First-principles data

Formula	Space group	Method	Average volume per atom [Å3/atom]
MgCa2Te3	#166	r²SCAN+rVV10	29.9